Computed values

| Compound | Symmetry | System | Functional | Remark | Result |
|---|---|---|---|---|---|
| Si(001)-2x1 with a chemisorbed H layer | - | band of the bend of H bonded to two Si (the lower in wavenumber of 2 such; one mode per cell) at the reacting site after the step H* + H* → H2(g) (with both atoms from the first of two neighbouring top atoms that aren't dimerised (SiH-H and SiH-H); each site atom also has an outer H), in-plane cell area of 2.4 nm² | r2SCAN+rVV10 | not checked against measurements; the product may have lower forms | out-of-plane IR intensity per cell 0.0 km/mol |
| gaseous MoO2(Me-amd) | - | name: (N,N'-dimethylacetamidinato)dioxomolybdenum | binary-encounter-Bethe (BEB) theory on G0W0 levels//ωB97X-D3(BJ) | not checked against measurements | electron-impact ionisation rate coefficient for Maxwellian electrons at kT = 2 eV 6.4e-16 m³/s; electron-impact ionisation rate coefficient for Maxwellian electrons at kT = 3 eV 4.7e-15 m³/s; electron-impact ionisation rate coefficient for Maxwellian electrons at kT = 5 eV 2.9e-14 m³/s; electron-impact ionisation rate coefficient for Maxwellian electrons at kT = 10 eV 1.5e-13 m³/s |
| SiH₄* decomposition to SiH₃* and H* on the (111) face of iridium carrying 1.9 acetylacetonate groups per square nanometer | - | 1.61 nm² cell, acac: acetylacetonate | harmonic transition-state theory on rev-vdW-DF2 | this method missed its lab check on clean surfaces' barriers; the path may rise further; any barrier to entering the layer is left out; only an estimate, as no saddle converged | log10(reaction probability per collision from the gas) at 300 °C, site blocking by the layer ignored -2.7 |
| breaking of the Si–O bond (Si(OH)₂-O in ring Si(OH)₂O(SiH₂O)₃, cluster model of SiO₂) by HF in aqueous solution | - | associative pathway, 3 additional explicit waters, etchant concentration 1 mol/L | PBE0-D3(BJ)/SMD//B3LYP-D4 | this method missed its lab check; the change with temperature is unreliable | log10 of the Eyring rate constant per bond (s⁻¹) at 80 °C and 1 M etchant 2.1 |
| corundum (Al₂O₃) | - | Cuᵢ–C_O pair, most stable configuration of each charge state | r²SCAN | not checked against measurements | V_rel (q = -1, EF = VBM) 18.4 Å3; defect relaxation volume in charge state -1 at EF = E_CBM 10.5 Å3; linear strain dependence of the formation energy under in-plane biaxial tension on (001), defect charge -1, Fermi level pinned at the valence band edge -463 meV/%; lowest slope of formation energy vs. tensile strain among defect orientations, uniaxial stress along [100], charge -1, Fermi level at the valence band maximum -184 meV/%; formation energy change per unit tensile strain under [100] uniaxial stress, highest value over orientations, q = -1, EF at the valence band maximum -152 meV/% |
| amorphous indium gallium zinc oxide with an atomic ratio of In:Ga:Zn = 1:2:1 | - | Ga atom (bonded to 5 O; 3.73 Å from the defect) at an O vacancy with one H 3.9 Å away (charge -1; as H on metal; the missing O was bonded to 1 In and 2 Ga; the metals nearest to the vacant site are In at 1.4 Å, Ga at 1.7 Å, Zn at 2.2 Å, Ga at 2.8 Å and Zn at 3.6 Å) | r²SCAN | such values missed their lab check; a learned potential made the glass; metals trap two of the electrons, and in HSE06 such forms are almost never as stable as charge +1 | ⁷¹Ga C_Q -16.6 MHz; EFG asymmetry parameter η 0.30 |
| gas-phase reaction Cr(PF3)5 → Cr(PF3)4 + PF3 | - | - | a collision-limit estimate on ωB97M(2)//PBE0-D3(BJ) | not checked against measurements | log₁₀ of the upper-bound high-pressure-limit rate coefficient in s⁻¹ at 200 °C -1.4; log₁₀ of the upper-bound high-pressure-limit rate coefficient in s⁻¹ at 300 °C 2.2; log₁₀ of the upper-bound high-pressure-limit rate coefficient in s⁻¹ at 400 °C 4.7 |
| amorphous Si3N4 with 4.3 NH2 and 4.3 NH per nm² | - | band of the antisymmetric C-H stretch of CH3 bonded to N (the highest in wavenumber of 3 such; 2 modes per cell) at the reacting site after the step N-H* + Hf(NMe2)4 → N-Hf(NMe2)3* + HNMe2, 1.2 nm² cell | rev-vdW-DF2 | one small patch, and a learned potential made the glass; the product may have lower forms | average length of the stretching bonds 1.099 angstrom |
| reconstructed hydroxylated tetragonal SrTiO₃(001), SrO-terminated, with OH bridging two Sr and lattice OH, after replacing 3.3 OH per nm² by F | - | surface area of 1.21 nm² per cell | r2SCAN+rVV10 | - | mean atoms-in-molecules (AIM) charge by Bader partitioning for added F with Sr coordination number 2 -0.84 e; ⟨d(F–Sr)⟩ for added F bonded to 2 Sr 2.433 angstrom |
| alpha-quartz SiO2 | P3221 | C on O's site next to interstitial K, charge 0, spin 1/2, about C1 symmetry, nucleus: K with 8 O at 2.48 to 3.01 Å, part of the defect, 4.96 Å from the atom with the most spin | PBEsol on HSE06 geometries | the isotropic part lacks core polarization | isotropic hyperfine constant a_iso of potassium-39 -0.04 MHz; anisotropic ³⁹K hyperfine constant b (A∥ = a + 2b) 0.03 MHz |
| amorphous Ga-Zn oxide (Ga:Zn = 1:2) | - | Ga atom (bonded to 4 O; 3.30 Å from the defect) at interstitial H (charge -1; as a hydroxyl; nearest metals Ga at 2.5 Å, Zn at 2.6 Å, Ga at 2.7 Å, Zn at 2.7 Å and Zn at 2.7 Å) | r²SCAN | such values missed their lab check; a learned potential made the glass; metals trap two of the electrons, and in HSE06 such forms are almost never as stable as charge +1 | ⁷¹Ga C_Q 16.9 MHz; EFG asymmetry parameter η 0.61 |
| InGaZnO₄ (amorphous, surface OH: 6.9 nm⁻²) | - | band of the Ga-O stretch of OH bonded to Ga (mixed with the bend of OH bonded to two Zn; the lower in wavenumber of 2 such; 2 modes per cell) at the reacting site before the step O-H* + WF6 → O-WF5* + HF, in-plane cell area of 1.2 nm² | GGA-PBEsol | one small patch, and a learned potential made the glass | average length of the stretching bonds 1.829 angstrom |